At the r2SCAN on HSE06 geometries level, Au on Si's site next to Sb on Si's site in diamond cubic Si in Fd-3m (charge 0, spin 1, about C3v symmetry, nucleus: Si with 4 Si at 2.36 Å, 5.9 Å from the atom with the most spin, mean of 6 alike) (remark: the ground state is unsure; the isotropic part lacks core polarization) shows an isotropic ²⁹Si hyperfine parameter A_iso of -13.6 MHz and an anisotropic HF interaction constant b for ²⁹Si (defined by A∥ = a + 2b) of -2.28 MHz. According to ωB97M-V//r2SCAN+rVV10, SiMe4 adsorbed on aminated monoclinic HfO2(001), with 3.8 bridging NH2 and 3.8 bridging OH per nm² (not dissociated, surface concentration 0.95E14 cm-2) (remark: not checked against measurements; the surface is metastable, as it has a lower form) has an adsorption energy (negative if bound) of -0.55 eV. At the HSE06 on r2SCAN+rVV10 geometries level, monolayer CuLaP2S6 in the CuInP2S6 structure (downward dipole, relaxed starting from a polar structure) (remark: not checked against measurements; another form is lower than the polar one) shows a valence-band maximum (VBM) at Γ vs. vacuum above the slab of -6.899 eV and a CBM at K vs. vacuum (top surface) of -3.816 eV. According to r2SCAN molecular dynamics, a primary knock-on silicon atom in SiGe in #216 (struck atom bonded to 4 Ge, 29.7 eV transferred, single event, 144 atoms per cell, 0 K, initial momentum along [-1 0.15 0.55], 46° off the direction to a bonded atom, Ge lying 4.5 Å downrange at a lateral offset of 1.1 Å) has a PKA displacement magnitude Δr(t = 3.97 fs) of 0.56 angstrom, a PKA displacement magnitude Δr(t = 4.78 fs) of 0.67 angstrom, a PKA displacement magnitude Δr(t = 7.29 fs) of 1.01 angstrom, a PKA displacement magnitude Δr(t = 10.8 fs) of 1.45 angstrom, a PKA displacement magnitude Δr(t = 16.22 fs) of 2.11 angstrom and a PKA displacement magnitude Δr(t = 25.18 fs) of 3.08 angstrom.